Computed values

1. Ir(110): GGA-PBEsol d-band centre of top-layer Ir with respect to EF -2.09 eV